- V2AlC in P63/mmc, Au_{Al}: r²SCAN magnetic moment on the Au atom 0 μB, trace of the relaxation volume tensor 3.9 Å³, closest Au-V contact 2.77 Å, closest Au-Al contact 2.84 Å